Simulation summary

At the PBEsol level, MnPtNi₆ in Pmm2 shows a volume per atom of 11.3 Å³ per atom.
At the PBE0 level, SnSi₅ in P3m1 (remark: doubtful: the step to a band edge, which was taken from another method's bands, may not hold here) shows a calculated lowest direct band-gap energy E_dir of 1.691 eV.
At the PBEsol level, Mn₃Co₃Sn₂ in Amm2 (-1% (001) biaxial strain) shows a near-Fermi-level density of states (DOS, window half-width ≈ 0.2 eV) of 1.186 states/eV per atom, a spin polarization near E_F of -34.53 % and a maximum site-projected spin moment of 2.354 μB.
At the TPSS level, MgCdW₂O₈ in P2 (remark: doubtful: it includes the strain energy of another functional's geometry) shows a formation energy per atom of -2.10 eV/atom.
According to PBE, Ni₉GaAl₂ in P4/mmm (+3% strain applied along the [100] axis) (remark: doubtful) has a near-Fermi-level density of states (DOS, window half-width ≈ 0.4 eV) of 0.844 states/eV per atom and a spin polarization near E_F of -30.42 %.
At the PBE level, Li₆SiMoO₈ in Pm (-1.5% (001) biaxial strain) shows a length of lattice vector a of 4.937 angstrom, a lattice parameter b of 6.250 angstrom, a c of 5.516 angstrom, a D_calc of 2.865 g cm⁻³, an average distance from each atom to its closest neighbor of 1.784 angstrom and a distance from silicon to the closest atom in its first coordination shell of 1.649 angstrom.
At the PBEsol level, ordered Mg₀.₂₅Hg₀.₇₅O in Amm2 shows a volume per atom of 16.6 Å³ per atom.
At the EAM (force field) level, Fe₂Mo in P6₃/mmc ((101̄0) biaxial strain, ε_∥ = +3%, ε_⊥ = 0) shows a strain energy of 34.77 meV per atom and an average in-plane normal stress (+ tensile, − compressive) of 13.55 GPa.